Computed values

Formula  Space group  Theory  Volume [Å³/atom]
RbAg2VBr6  P1  r²SCAN+U+rVV10  29